| Compound | Space group | Method | Result |
|---|---|---|---|
| NdRu3B2 | P6/mmm | DFT (r2SCAN) | B quadrupolar coupling constant CQ (absolute value) 0.135 MHz; highest nuclear quadrupole resonance frequency of boron 0.067 MHz |
| Ca2Pt2Ag | #71 | DFT (r2SCAN) | average volume of calcium atoms by Bader partitioning 13.7 Å³; average volume of platinum atoms by Bader partitioning 28.5 Å³; average volume of silver atoms by Bader partitioning 23.5 Å³ |
| CaGa2As2 | P2/m | hybrid DFT (HSE06) | calculated Eg 1.1 eV |
| HfV2Pd8 | #12 | DFT (r2SCAN) | NN V–Pd separation 2.66 Å; NN Hf–Pd separation 2.76 Å |